Calculated properties

## ZrV2 [P63/mmc, hexagonal], (10-10) surface plane, film 4.5 angstroms in thickness
SevenNet-l3i5 (machine-learned potential) results
surface energy: 1.78 J/m²

## SrLaO4 [Cm], (010) surface, 8.1 Å film
DFT (PBEsol) results
surface energy: 0.75 J/m²

## ordered Mg0.5Zn0.5S [I-42d, tetragonal], (110) surface plane, film 9.8 angstroms in thickness
DFT (PBEsol) results
surface energy: 0.58 J/m²

## Tl5F3Br2 [C2/m, monoclinic], (010) surface plane, film 8.6 angstroms in thickness
DFT (PBEsol) results
surface energy: 0.10 J/m²

## YAu4 [C2/m, monoclinic], (001) surface plane, film 9.4 angstroms in thickness
HISS results
remark: doubtful: it includes the strain energy of another functional's geometry
surface energy: 1.20 J/m²

## Ba2IrO3 [Immm], (010) surface, 6.0 Å film
DFT (r2SCAN) results
surface energy: 1.29 J/m²

## Na2AgAsS4 [I-4, tetragonal], (100) surface plane, film 3.5 angstroms in thickness
DFT (PBEsol) results
surface energy: 0.23 J/m²

## Au3InSb2 [I4/mmm, tetragonal], (100) surface plane, film 7.9 angstroms in thickness
PET-OMAD-S (machine-learned potential) results
surface energy: 0.65 J/m²